Formula & Case & Theory & Remark & Result \\
\hline
H-passivated Si(110) & reaction SiH3CH3(g) + H* → SiH2CH3* + H2(g) (exchange with a surface group; the molecule's Si atom gives one of its own H atoms to the leaving group, and takes the surface's) at a surface Si atom, 1.25 nm² cell & HSE06-D3(BJ)//r2SCAN+rVV10 & not checked against measurements & E(pre-reaction complex) − E(surface) − E(gas-phase reactant) -0.27 eV; ΔE from infinitely separated reactants to infinitely separated products -0.16 eV; ΔE$_{rxn}$ from separated reactants to products still adsorbed on the surface -0.22 eV; desorption energy of the gas-phase product 0.06 eV \\
amorphous SiO2 with 4.1 OH per nm² & etch step (*O)3SiF + H2O(g) → (*O)2SiF(OH) + *OH (H2O breaking the Si-O back bond), at a site where one Si atom starts bonded to F at 1.59, O at 1.60, O at 1.63, O at 1.63 Å, 1.45 nm² cell & rev-vdW-DF2//r2SCAN+rVV10 & not checked against measurements; one patch of a glass that a learned potential made; one site of one small amorphous model; the reference surface relaxed to a lower form; the surface is metastable, as it has a lower form & E$_{ads}$ of the reactant prior to reaction (more negative = stronger binding) -0.69 eV; ΔE from the separated reactants to the product -1.12 eV; reaction energy from the separated reactants to the product, at the best site found -1.17 eV \\